{"compound": "AuKSSe", "space_group": "Pmc2_1", "method": "HSE", "remark": "doubtful: it includes the strain energy of another functional's geometry", "ΔH_mix relative to KAuSe2 (P4/mbm) and KAuS2 (P4/mbm) [meV/atom]": 4.375}